Calculated properties

Calculations on Sr<sub>3</sub>Zn<sub>4</sub>Si<sub>2</sub> (space group C2/m) (pressurized to 1.5 GPa) with r2SCAN meta-GGA yield a density of states within about 0.2 eV of the Fermi level of 0.422 states/eV per atom.